First-principles data

| crystal | space group | method | result |
|---|---|---|---|
| tetragonal Nb5IrPt4 | P4/mmm, tetragonal | DFT (r2SCAN) | unscreened plasma energy of free electrons 6.12 eV; least unscreened plasma energy over polarisations 4.70 eV; lowest plasmon 13.46 eV; plasmonic quality −ε1/ε2 at 633 nm 0.13; sunlight absorbed by an opaque piece 36 %; daylight through a 10 nm film 15 % |
| cubic Hf2MoNi | Fm-3m, cubic | DFT (r2SCAN) | unscreened plasma energy of free electrons 3.62 eV; lowest plasmon 14.96 eV; plasmonic quality −ε1/ε2 at 633 nm 0.26; sunlight absorbed by an opaque piece 37 %; daylight through a 10 nm film 25 %; mean interband ε2 from 800 to 2500 nm 62 |
| tetragonal FePd6Cu | P4/mmm, tetragonal | DFT (r2SCAN) | unscreened plasma energy of free electrons 5.87 eV; least unscreened plasma energy over polarisations 5.71 eV; plasmonic quality −ε1/ε2 at 633 nm 0.67; sunlight absorbed by an opaque piece 29 %; daylight through a 10 nm film 20 %; width of hyperbolic range 0.00 eV |
| cubic Cu6InO8Cl | Fm-3m, cubic | DFT (r2SCAN) | unscreened plasma energy of free electrons 1.38 eV; sunlight absorbed by an opaque piece 72 %; daylight through a 10 nm film 52 %; mean interband ε2 from 800 to 2500 nm 6.6 |